With DFT (LDA), we obtain for GaVGe2 (R3m) a density of states within about 0.2 eV of the Fermi energy of 0.705 states/eV per atom and a Fermi-surface average of v<sub>F</sub> of 4.248 10⁵ m/s.
Calculations on rock-salt KCl (Fm-3m) with PBEsol+D3 yield a calculated band gap E<sub>g</sub> of 5.22 eV. In experiments on KCl (Fm-3m), the band gap is 8.5 eV (rock-salt, approximate).
Calculations on rhombohedral PbAl<sub>2</sub>ZrO<sub>6</sub> (R32) with DFT-PBE yield a formation energy of -2.51 eV/atom.
Calculations on ZrSnS3Se (P3m1) with PBE+D3(BJ) yield a formation energy of -1.02 eV/atom.
Calculations on GeSi5C5Sn (Cm) (+2.4% shear strain between [100] and [010]) with DFT-PBEsol yield a mean nearest-neighbour distance of 1.959 angstrom, a shortest C nearest-neighbour distance of 1.881 angstrom and a largest C–ligand distance in the first coordination shell of 2.215 angstrom.
Calculations on MnNi2 (P-3m1) with DFT (LDA) yield a calculated density of 9.539 g cm⁻³, a mean nearest-neighbour distance of 2.405 angstrom, a cell parameter a of 2.413 angstrom, a length of lattice vector c of 5.951 angstrom and a mean distance between the nickel site and the 12 closest atoms of 2.423 angstrom.
Calculations on tetragonal Sn<sub>3</sub>C<sub>2</sub>Ge (I-4m2) with DFT (LDA) (remark: without LO-TO splitting) yield a highest phonon wavenumber at q = 0 (without LO–TO splitting) of 565 cm^-1.
Calculations on monoclinic Si<sub>4</sub>C<sub>3</sub>Ge (Cm) (-4.5% uniaxial deformation along [100], cell otherwise fixed) with DFT-PBE yield a density of states within about 0.2 eV of the Fermi energy of 0.125 states/eV per atom, a ΔE vs. the undeformed cell of 28.45 meV per atom and a uniaxial stress (+ tensile, − compressive) of -16.29 GPa.
With PBE+D3(BJ), we obtain for a two-dimensional structure of Bi<sub>4</sub>S<sub>3</sub>Te<sub>3</sub> (both in-plane lattice constants changed by +2.4%) a ΔE vs. the undeformed cell of 8.688 meV per atom and an avg. in-plane σ<sub>2D</sub> (tension > 0) of 1.812 N/m.
Calculations on trigonal ZrTa<sub>2</sub>C<sub>3</sub> (P-3m1) (biaxial ε<sub>∥</sub> = +1.2%, (0001) plane) with PET-OMat-S (machine-learned potential) yield an average volume per atom of 12.0 Å^3/atom.
Calculations on tetragonal SnOS (P4/nmm) with PBE+D3(BJ) yield an average volume per atom of 15.7 Å^3/atom.
With DFT-PBE, we obtain for triclinic BaPb<sub>2</sub>As<sub>2</sub>O<sub>8</sub> (P1) (biaxially strained by +2% in the (010) plane, cell otherwise fixed) a m<sub>e</sub>* of 0.56 m_0.
Calculations on In3Ag5O4 (C2/m) with SevenNet-0 (machine-learned potential) yield a bulk modulus B of 46 GPa.
Calculations on orthorhombic ZrWSi<sub>2</sub> (Pmmm) (6 GPa) with DFT (r2SCAN) yield a cell parameter a of 3.493 angstrom, a b of 3.880 angstrom, a length of lattice vector c of 4.567 angstrom, a calculated density of 8.886 g cm⁻³, a mean nearest-neighbour distance of 2.611 angstrom and a shortest Si nearest-neighbour distance of 2.611 angstrom.
Calculations on cubic SnSi<sub>3</sub>C<sub>4</sub> (P-43m) (biaxial ε<sub>∥</sub> = -0.5%, (111) plane) with MACE-MPA-0 (machine-learned potential) yield an average volume per atom of 11.7 Å^3/atom.
Calculations on coesite (silica) (biaxial ε<sub>∥</sub> = +1.5%, (001) plane) with DFT-PBEsol yield a ΔE vs. the undeformed cell of 2.781 meV per atom and a mean in-plane stress σ<sub>∥</sub> (positive = tensile) of 2.880 GPa.